Simulation summary

Task: estimate the r²SCAN+D4 result for a (11-20) film of LiGaSe₂ (roughly 8 angstroms thick, using the ordered phase's crystallographic axes).
Answer: calculated smallest direct gap 1.719 eV

Task: estimate the PBE+D3(BJ) result for a sheet of 2H-TaS2 in P63/mmc (1 layer).
Answer: formation energy -1.06 eV/atom

Q: What does MACE-MPA-0 (machine-learned potential) give for the neutral lithium interstitial in tetragonal HfSi₅N₈ in I4̄ (28-atom simulation cell, with respect to the elemental phases)?
A: The formation energy is 1.23 eV.

Task: estimate the PW91 result for monoclinic Au₃Cd₂ in C2/m.
Answer: formation energy -0.16 eV/atom

Task: estimate the r2SCAN result for the (100) surface of tetragonal SiGe in I4̄m2 (5.9 Å film with H-terminated surfaces).
Answer: ionization energy 4.85 eV

Task: estimate the AM05 result for orthorhombic PtNiSi₂ in Pmn2₁ (ε_biaxial = -3.6%, strain plane (010) in the ordered-cell basis).
Answer: density of states within about 0.4 eV of the Fermi level 0.289 states/eV per atom

Task: estimate the LDA result for trigonal PtCuSn₂ in P3̄m1.
Answer: formation energy -0.36 eV/atom

Q: What does PBEsol give for the (10-10) surface of ZrTi2N3 in P-3m1 (5.3 Å film)?
A: The density of states within about 0.2 eV of the Fermi level is 0.539 states/eV per atom.